Simulation summary

r2SCAN+rVV10 run on CaLaMgFeO₆ (space group Pc) finished: net spin moment = 0.00 μ_B/atom
r2SCAN meta-GGA run on FeCoSn (space group P21/m) finished: ρ_calc = 7.93 g/cm3, energy of cohesion = 4.07 eV/atom, N(E_F) = 0.673 per eV per atom
r2SCAN+rVV10 run on (SF₆)(F₂) (space group R3̄), (101̄0)-oriented surface finished: γ_surf = 0.09 J/m2
r2SCAN+U run on LiVO(PO4) (space group P-1) finished: ρ_calc = 3.31 g/cm3, E_hull (compound itself excluded from the hull) = 11 meV per atom
r2SCAN meta-GGA run on (210) Zr₃In surface (space group Pm3̄n) finished: work function = 3.80 eV
r2SCAN meta-GGA run on (001) Ru₄ZnSi₃ surface (space group P4/mmm) finished: γ_surf = 2.31 J/m2
HSE06 hybrid DFT run on Sr₂Pb₆La₄V₅S₂₂ (space group P1̄) finished: theoretical band gap = 1.34 eV
r2SCAN meta-GGA run on CrZr30TiO15N33 (space group P1) finished: heat of formation = -2.29 eV/atom